| Crystal | Case | Theory | Remark | Shortest nonbonded S···F distance between adsorbate S and surface F [Å] |
|---|---|---|---|---|
| PhSH adsorbed on amorphous SiO2 with 4.1 F per nm² | coverage 0.69 per nm², intact | r²SCAN+rVV10 | one small patch, and a learned potential made the glass; the surface is metastable, as it has a lower form | 3.21 |